Calculated properties

At the HSE06 hybrid DFT level, a nitrogen-for-oxygen substitution paired with a nitrogen-for-oxygen substitution (N_O–N_O) in InGaZnO4 (space group P2/m) (chemically ordered cations, lowest-energy relaxed structure in each charge state) (remark: the spin is unsure; the supercell may bias an open shell's anisotropy; not checked against measurements) shows a lowest principal value of the elastic dipole (positive if it expands the crystal) (charge +2, Fermi level at the valence band top) of 6.4 eV, a middle principal value of the elastic dipole (positive if it expands the crystal) (charge +2, Fermi level at the valence band top) of 12.1 eV and a highest principal value of the elastic dipole (positive if it expands the crystal) (charge +2, Fermi level at the valence band top) of 20.3 eV. At the HSE06 hybrid DFT level, a boron-for-silicon substitution paired with a carbon-for-silicon substitution (B_Si–C_Si) in alpha-quartz SiO2 (minimum-energy configuration at every charge state) (remark: the pair may not be bound; not checked against measurements) shows a lowest principal value of the elastic dipole (positive if it expands the crystal) (charge -1, Fermi level at the valence band top) of -12.9 eV, a middle principal value of the elastic dipole (positive if it expands the crystal) (charge -1, Fermi level at the valence band top) of -12.7 eV and a highest principal value of the elastic dipole (positive if it expands the crystal) (charge -1, Fermi level at the valence band top) of -7.0 eV. At the r2SCAN meta-GGA level, the arsenic–vacancy pair (E center) (As_Si–V_Si) in Si (minimum-energy configuration at every charge state) shows a lowest principal value of the elastic dipole (positive if it expands the crystal) (charge 0) of -20.7 eV, a middle principal value of the elastic dipole (positive if it expands the crystal) (charge 0) of -4.9 eV and a highest principal value of the elastic dipole (positive if it expands the crystal) (charge 0) of 1.0 eV. According to r2SCAN meta-GGA, an arsenic-for-zinc substitution (As_Zn) in ZnO (minimum-energy configuration at every charge state) (remark: not checked against measurements) has a lowest principal value of the elastic dipole (positive if it expands the crystal) (charge +3, Fermi level at the valence band top) of 12.7 eV, a middle principal value of the elastic dipole (positive if it expands the crystal) (charge +3, Fermi level at the valence band top) of 15.9 eV and a highest principal value of the elastic dipole (positive if it expands the crystal) (charge +3, Fermi level at the valence band top) of 15.9 eV. According to r2SCAN meta-GGA, silver at an interstitial site (Ag_i) in monoclinic ZrO2 (space group P21/c) (most stable configuration on the diffusion path) (remark: a rival form or path lies close; not checked against measurements) has a lowest principal value of the elastic dipole (positive if it expands the crystal) (charge +1, Fermi level at the valence band top) of 7.5 eV, a middle principal value of the elastic dipole (positive if it expands the crystal) (charge +1, Fermi level at the valence band top) of 14.3 eV and a highest principal value of the elastic dipole (positive if it expands the crystal) (charge +1, Fermi level at the valence band top) of 17.9 eV. At the HSE06 hybrid DFT level, a nitrogen-for-oxygen substitution paired with a vacancy on the oxygen sublattice (N_O–V_O) in cubic Y2O3 (space group Ia-3) (most stable configuration on the diffusion path) (remark: a rival form or path lies close; not checked against measurements) shows a lowest principal value of the elastic dipole (positive if it expands the crystal) (charge +1, Fermi level at the valence band top) of -0.2 eV, a middle principal value of the elastic dipole (positive if it expands the crystal) (charge +1, Fermi level at the valence band top) of 5.6 eV and a highest principal value of the elastic dipole (positive if it expands the crystal) (charge +1, Fermi level at the valence band top) of 6.6 eV. According to DD-r2SCAN, hydrogen at an interstitial site (H_i) in alpha-Al2O3 (minimum-energy configuration at every charge state) (remark: not checked against measurements) has a lowest principal value of the elastic dipole (positive if it expands the crystal) (charge +1, Fermi level at the valence band top) of -0.9 eV, a middle principal value of the elastic dipole (positive if it expands the crystal) (charge +1, Fermi level at the valence band top) of 3.5 eV and a highest principal value of the elastic dipole (positive if it expands the crystal) (charge +1, Fermi level at the valence band top) of 12.2 eV. At the GGA-PBEsol level, hydrogen at an interstitial site (H_i) in zinc-blende Si0.5Ge0.5 (ordered phase of the alloy, lowest-energy point on the hopping path) (remark: not checked against measurements) shows a lowest principal value of the elastic dipole (positive if it expands the crystal) (charge -1, Fermi level at the valence band top) of -1.0 eV, a middle principal value of the elastic dipole (positive if it expands the crystal) (charge -1, Fermi level at the valence band top) of 0.8 eV and a highest principal value of the elastic dipole (positive if it expands the crystal) (charge -1, Fermi level at the valence band top) of 0.8 eV. At the r2SCAN meta-GGA level, a chromium-for-magnesium substitution (Cr_Mg) in MgO (minimum-energy configuration at every charge state) (remark: the supercell may bias an open shell's anisotropy; not checked against measurements) shows a lowest principal value of the elastic dipole (positive if it expands the crystal) (charge 0) of 0.6 eV, a middle principal value of the elastic dipole (positive if it expands the crystal) (charge 0) of 0.6 eV and a highest principal value of the elastic dipole (positive if it expands the crystal) (charge 0) of 7.9 eV. At the DD-r2SCAN level, a cobalt-for-hafnium substitution (Co_Hf) in baddeleyite-type HfO2 (minimum-energy configuration at every charge state) (remark: the supercell may bias an open shell's anisotropy; not checked against measurements) shows a lowest principal value of the elastic dipole (positive if it expands the crystal) (charge -1, Fermi level at the valence band top) of -8.1 eV, a middle principal value of the elastic dipole (positive if it expands the crystal) (charge -1, Fermi level at the valence band top) of -1.6 eV and a highest principal value of the elastic dipole (positive if it expands the crystal) (charge -1, Fermi level at the valence band top) of -0.4 eV. According to HSE06 hybrid DFT, a nitrogen-for-oxygen substitution paired with a vacancy on the oxygen sublattice (N_O–V_O) in bixbyite In2O3 (space group Ia-3) (minimum-energy configuration at every charge state) (remark: not checked against measurements) has a lowest principal value of the elastic dipole (positive if it expands the crystal) (charge +1, Fermi level at the valence band top) of 2.4 eV, a middle principal value of the elastic dipole (positive if it expands the crystal) (charge +1, Fermi level at the valence band top) of 4.7 eV and a highest principal value of the elastic dipole (positive if it expands the crystal) (charge +1, Fermi level at the valence band top) of 6.6 eV. At the DD-r2SCAN level, an oxygen-for-carbon substitution paired with hydrogen at an interstitial site (O_C–H_i) in 4H-SiC (space group P63mc) (minimum-energy configuration at every charge state) (remark: the pair may not be bound; not checked against measurements) shows a lowest principal value of the elastic dipole (positive if it expands the crystal) (charge +3, Fermi level at the valence band top) of -6.6 eV, a middle principal value of the elastic dipole (positive if it expands the crystal) (charge +3, Fermi level at the valence band top) of 3.4 eV and a highest principal value of the elastic dipole (positive if it expands the crystal) (charge +3, Fermi level at the valence band top) of 8.0 eV.